Computed values

When an iodine dopant on a sulfur site (IS) in Hf2SSeTe2 (P3m1, trigonal) (substitution level 1/4) is calculated with LAK, the near-Fermi-level density of states (DOS, window half-width ≈ 0.4 eV) is 0.271 states/eV per atom.

We ran SCAN on SrSnPb2 intermetallic (P4/mmm, tetragonal) (remark: doubtful) and found that its near-Fermi-level density of states (DOS, window half-width ≈ 0.4 eV) is 0.479 states/eV per atom.

When the tungsten tantalum oxide WTaO4 (P-421m, tetragonal) is calculated with optB88-vdW, the near-Fermi-level density of states (DOS, window half-width ≈ 0.4 eV) is 0.370 states/eV per atom.

When a cadmium dopant on a gallium site (CdGa) (site 1 of 3) in Ga3Sn intermetallic (Cm, monoclinic) (substitution level 1/24) is calculated with DFT-PBEsol, the near-Fermi-level density of states (DOS, window half-width ≈ 0.4 eV) is 0.304 states/eV per atom.

When fcc Au is calculated with WC, the near-Fermi-level density of states (DOS, window half-width ≈ 0.4 eV) is 0.323 states/eV per atom.

When an arsenic dopant on a phosphorus site (AsP) (next to 3 Ru and 6 Zr) in h-PRuZr (P-62m, hexagonal) (16.7% As substitution) is calculated with DFT-PBE, the near-Fermi-level density of states (DOS, window half-width ≈ 0.4 eV) is 0.544 states/eV per atom.

When a gallium dopant on a silicon site (GaSi) (next to 3 Nb, 5 Si and 2 W) in niobium tungsten molybdenum silicide NbW2MoSi8 (Cmmm, orthorhombic) (3.12% Ga substitution) is calculated with DFT-PBEsol (remark: doubtful: the average over energy may be far from the value at the Fermi level itself, and can even change the other way), the near-Fermi-level density of states (DOS, window half-width ≈ 0.4 eV) is 0.249 states/eV per atom.

When InSbTe3 (R3m, rhombohedral) is calculated with PBE+D3(BJ), the near-Fermi-level density of states (DOS, window half-width ≈ 0.4 eV) is 0.265 states/eV per atom.

We ran PBE+rVV10L on the (010) surface of orthorhombic GeNi (thickness t = 3.5 Å) and found that its near-Fermi-level density of states (DOS, window half-width ≈ 0.4 eV) is 0.650 states/eV per atom.

When MgAl intermetallic (Pmma, orthorhombic) is calculated with DFT-r2SCAN, the near-Fermi-level density of states (DOS, window half-width ≈ 0.4 eV) is 0.368 states/eV per atom, the frequency of the highest optical mode at Γ in the computed cell is 318.2 cm-1 and the ΔE_mix vs. P63/mmc Mg and P63/mmc Al is 0.499 meV/atom.

We ran AM05 on a neutral vacancy on the tantalum sublattice (VTa) in STaTe (I-4m2, tetragonal) (24-atom supercell) and found that its near-Fermi-level density of states (DOS, window half-width ≈ 0.4 eV) is 0.507 states/eV per atom.

When a chlorine dopant on a sulfur site (ClS) in Janus PtSSe (P3m1, trigonal) (25% Cl substitution) is calculated with DFT (LDA), the near-Fermi-level density of states (DOS, window half-width ≈ 0.4 eV) is 0.329 states/eV per atom.